Computed values

MACE-MPA-0 (machine-learned potential) predicts that InPd5 (space group P-62m) has a minimum optical phonon frequency ω_min at the Γ point (imaginary modes negative) of 74.94 cm-1.
PBEsol gives Ba2HfS2Se2 (space group I4/mmm) (+2.4% biaxial strain in the (001) plane) a minimum optical phonon frequency ω_min at the Γ point (imaginary modes negative) of 42.14 cm-1.
HISS predicts that GaZn2Cu (space group P4/mmm) has a minimum optical phonon frequency ω_min at the Γ point (imaginary modes negative) of 104.8 cm-1.
PBEsol gives Be2SnGeP4 (space group I-4) (-1.5% biaxial strain in the (001) plane) a minimum optical phonon frequency ω_min at the Γ point (imaginary modes negative) of 109.9 cm-1.
PBEsol gives AlTaTi2 (space group Fm-3m) a minimum optical phonon frequency ω_min at the Γ point (imaginary modes negative) of 167.1 cm-1, a total EPC strength λ of 0.615 and an electronic mean free path at T = 300 K of 2.500 nm.
r²SCAN gives Zr3GeO8 (space group P-43m) a minimum optical phonon frequency ω_min at the Γ point (imaginary modes negative) of 145.7 cm-1.
r²SCAN predicts that MgLi2SiSe3S (space group P1) (cell parameters taken from Li2MgGeSe3S) has a minimum optical phonon frequency ω_min at the Γ point (imaginary modes negative) of 78.12 cm-1, an average ε∞ of 4.287 and a long-wavelength refractive index n∞ averaged over polarisation directions of 2.071.
PET-OMAD-S (machine-learned potential) predicts that KVCl6 (space group R-3) has a minimum optical phonon frequency ω_min at the Γ point (imaginary modes negative) of 47.78 cm-1.
r²SCAN gives BiCuRb2 (space group Cmcm) a minimum optical phonon frequency ω_min at the Γ point (imaginary modes negative) of 27.28 cm-1.
SevenNet-l3i5 (machine-learned potential) predicts that AlZr2Hf (space group P4/mmm) has a minimum optical phonon frequency ω_min at the Γ point (imaginary modes negative) of 101.7 cm-1.
PBEsol predicts that TlAlPAs (space group Cm) has a minimum optical phonon frequency ω_min at the Γ point (imaginary modes negative) of 31.64 cm-1.
MACE-MPA-0 (machine-learned potential) predicts that Ga2Ti6N (space group I4/mmm) (remark: doubtful) has a minimum optical phonon frequency ω_min at the Γ point (imaginary modes negative) of 108.0 cm-1.
r²SCAN predicts that Al2Ga2PAs3 (space group Fmm2) has a minimum optical phonon frequency ω_min at the Γ point (imaginary modes negative) of 97.52 cm-1, an average ε∞ of 9.349 and a long-wavelength refractive index n∞ averaged over polarisation directions of 3.058.
PET-OMAD-S (machine-learned potential) gives TaVC2 (space group P4mm) a minimum optical phonon frequency ω_min at the Γ point (imaginary modes negative) of 73.05 cm-1.
Stillinger-Weber (force field) gives Cd3Hg3SeTe5 (space group Pmm2) a minimum optical phonon frequency ω_min at the Γ point (imaginary modes negative) of 28.78 cm-1.
MEAM (force field) predicts that PdCu2 (space group C2/m) (+2.4% uniaxial strain along [100]) has a minimum optical phonon frequency ω_min at the Γ point (imaginary modes negative) of 108.1 cm-1.
r²SCAN gives Ca4Zn2SbAsBi2 (space group Cm) a minimum optical phonon frequency ω_min at the Γ point (imaginary modes negative) of 49.86 cm-1.
PBEsol predicts that Al4NbZr (space group F-43m) has a minimum optical phonon frequency ω_min at the Γ point (imaginary modes negative) of 142.1 cm-1.
EAM (force field) gives TaMo8 (space group I4/mmm) (at 1.5 GPa) a minimum optical phonon frequency ω_min at the Γ point (imaginary modes negative) of 113.4 cm-1.
PBEsol predicts that Cu3Au3Ti2ZrHf3 (space group Cmm2) (ε = +2.4% along [001], all other strain components zero) has a minimum optical phonon frequency ω_min at the Γ point (imaginary modes negative) of 52.90 cm-1.
PBEsol gives In2Na2OSe3 (space group C2) (cell parameters taken from Na2Ga2OSe3) a minimum optical phonon frequency ω_min at the Γ point (imaginary modes negative) of 54.23 cm-1.
PBEsol+D3(BJ) predicts that strontium thioaluminate (space group I422) has a minimum optical phonon frequency ω_min at the Γ point (imaginary modes negative) of 53.66 cm-1.
r²SCAN predicts that YKFr2Cl6 (space group Fm-3m) has a minimum optical phonon frequency ω_min at the Γ point (imaginary modes negative) of -27.03 cm-1, an average ε∞ of 2.559, a long-wavelength refractive index n∞ averaged over polarisation directions of 1.600 and a ne − no of 0.000.
MACE-MPA-0 (machine-learned potential) predicts that PtRh2Zn (space group I4/mmm) has a minimum optical phonon frequency ω_min at the Γ point (imaginary modes negative) of 116.6 cm-1.
PET-MAD-S 1.6 (machine-learned potential) predicts that LaAlGe2 (space group P-3m1) has a minimum optical phonon frequency ω_min at the Γ point (imaginary modes negative) of 62.03 cm-1.
PBEsol predicts that Ga5C3N (space group P63mc) has a minimum optical phonon frequency ω_min at the Γ point (imaginary modes negative) of 49.08 cm-1.
GFN1-xTB (tight binding) gives GeSi4C5 (space group I-4m2) a minimum optical phonon frequency ω_min at the Γ point (imaginary modes negative) of 162.3 cm-1.
rigid-ion Morse (force field) predicts that zinc monoxide (-1% axial strain in the [1-100] direction) has a minimum optical phonon frequency ω_min at the Γ point (imaginary modes negative) of 107.9 cm-1.
PBEsol predicts that Sc2Sr2O5 (space group C2/m) has a minimum optical phonon frequency ω_min at the Γ point (imaginary modes negative) of 100.6 cm-1, an average ε∞ of 4.075 and a long-wavelength refractive index n∞ averaged over polarisation directions of 2.019.
PBEsol predicts that Zn6ZrSc (space group P-6m2) has a minimum optical phonon frequency ω_min at the Γ point (imaginary modes negative) of 57.16 cm-1, a phonon resistivity ρph perpendicular to c at T = 300 K of 27.66 μΩ·cm, a phonon-limited electrical resistivity ρc at 300 K of 24.60 μΩ·cm, a total EPC strength λ of 0.333 and an electronic mean free path at T = 300 K of 7.893 nm.
EAM (force field) predicts that Mg5Ni (space group P4/mmm) (remark: doubtful: it relaxed to a cell whose proportions differ from the given one's by over 8%) has a minimum optical phonon frequency ω_min at the Γ point (imaginary modes negative) of 78.95 cm-1.
r²SCAN predicts that AuCuGa2O4 (space group P-6m2) (on the lattice of AgCuGa2O4) has a minimum optical phonon frequency ω_min at the Γ point (imaginary modes negative) of 51.34 cm-1.